First-principles data

- cubic Si7Ge (space group P-43m), +2.4% biaxial strain parallel to (001), zero out-of-plane strain: HSE06@PBE calculated band gap Eg 0.90 eV
- tetragonal SrCdF4 (space group P4/mmm): HSE06 calculated Eg^dir 6.434 eV
- Ca (space group Im-3m): WC electronic DOS in a window of about ±0.2 eV centered on the Fermi energy 1.553 states/eV per atom, mean Fermi velocity ⟨vF⟩ 3.022 10⁵ m/s
- GeI2, sheet: LDA (remark: without LO-TO splitting) maximum zone-center phonon frequency (no LO-TO splitting) 198 cm⁻¹
- hexagonal Fe2SeTe (space group P-6m2), -3% strain applied along the [1-100] axis: PBEsol average Poisson strain 0.881 %
- hexagonal AuBeSb (space group P63mc): LAK electronic DOS in a window of about ±0.2 eV centered on the Fermi energy 0.098 states/eV per atom
- 2H delafossite AgAlO2, +4.5% biaxial strain parallel to (0001), zero out-of-plane strain: PBEsol average nearest-neighbor distance 2.008 Å, distance from aluminum to the closest atom in its first coordination shell 1.975 Å, longest Al bond length in the first coordination shell 1.975 Å
- orthorhombic KYIn2P2 (space group Pmm2), at p = 3 GPa: PBE electronic DOS in a window of about ±0.2 eV centered on the Fermi energy 0.331 states/eV per atom
- T2-V5B2Si, (100) plane strained biaxially by -1.6%: r²SCAN electronic DOS in a window of about ±0.4 eV centered on the Fermi energy 0.424 states/eV per atom, strain energy 10.21 meV per atom, average in-plane normal stress (+ tensile, − compressive) -9.356 GPa
- orthorhombic InGaP2 (space group Pmn21), (001) plane strained biaxially by -0.75%: optB88-vdW calculated Eg^dir 0.694 eV; vs lab value: unstrained Ga0.5In0.5P (alloy, F-43m): band gap = 1.98 eV
- AlIn4GaTe3Se3, sheet, in-plane strain: +0.75%, biaxial: PBE (remark: doubtful) VBM depth below vacuum 5.42 eV
- TaWTe3S, sheet: HSE06 calculated band gap Eg 0.00 eV